A surface Al atom (bonded to 5 O; 3.0 Å below the adsorbate-free surface's top heavy atom) beside reacted InMe3 (split into C2H6In (on O) and CH3 (on Al)) on bare amorphous Al2O3 substrate (coverage 0.90 per nm²) was studied in r2SCAN+rVV10 (remark: one small patch, and a learned potential made the glass; other products may be lower), where its min. Al-O bond distance equals 1.77 Å and its longest Al–O bond equals 2.10 Å.